[HISS] interstitial B near the a-Al₂O₃/a-InGaZn₄O₇ interface, z = 1.2 Å into a-InGaZn₄O₇ (z = 0 at interface 1), nearest bonded atoms 3 O at q = +3 and 3 O at q = +1 (remark: one site in one model; a metastable level in HSE06; includes a wider rearrangement of the stack; not converged with the cell's size; its depth differs with its charge; the same calculation in HSE06 missed its lab check): +2/+1 CTL referenced to the VBM of amorphous InGaZn₄O₇ = 2.25 eV